DFT results

Crystal & Space group & System & Functional & Remark & Result \\
\hline
GaMg$_2$ & R32 & (10-10) face, 6.2-Å-thick slab & DFT (PBEsol) & - & average nearest-neighbor distance 2.837 angstrom; film thickness measured between the outermost atomic centers 4.760 angstrom; shortest interatomic distance d$_{min}$ 2.756 angstrom \\
Ir$_2$Si & Pnma & Al incorporated on the Si sublattice, sublattice concentration 1/8 & DFT (PBEsol) & - & energy of substitution 0.0 eV \\
MgPd$_2$ & Pnma & - & DFT (r2SCAN) & - & average DOS within approximately ±0.4 eV of the Fermi level 0.316 states/eV per atom \\
AgAuSb & F-43m & (110) face, 13.6-Å-thick slab & DFT (r2SCAN) & - & electron work function 4.8 eV \\
Mg4PdZn2 & - & (0001) film, about 7 Å thick (on the ordered crystal's own axes), with Li for the outermost Mg & DFT (r2SCAN) & - & electron work function 3.1 eV \\
pyrite-type magnesium peroxide & - & B incorporated on the O sublattice, sublattice concentration 1/32 & DFT (LDA) & doubtful: it includes the strain energy of another functional's geometry & energy of substitution 4.0 eV \\
Cu$_2$NbNi$_2$Pt & Imm2 & - & DFT (PBEsol) & - & average DOS within approximately ±0.4 eV of the Fermi level 0.609 states/eV per atom; ΔE$_{mix}$ vs. F-43m NbPtCu$_4$ and F-43m NbPtNi$_4$ 2.561 meV per atom \\
Ba$_2$SeTe & R-3m & - & DFT (r2SCAN) & - & unit cell dimension a 4.840 angstrom; unit-cell edge length c 23.80 angstrom \\
Cr$_8$Ru & I4/mmm & neutral Cr vacancy (14-fold site), 27-site supercell, μ_Ru at the Ru-rich limit & DFT (r2SCAN) & - & formation energy 2.3 eV \\
CaGaInLa & F-43m & (110) face, 8.0-Å-thick slab & DFT (PBEsol) & - & surface energy 0.8 J/m² \\
BaCa$_2$OSb$_2$Sr & I4mm & - & DFT (r2SCAN) & - & calculated smallest valence-to-conduction band gap at the same k-point 1.003 eV \\
indium bismuthide & Pmmn & (010) face, 16.9-Å-thick slab & hybrid DFT (HSE06) & - & electron work function 4.0 eV \\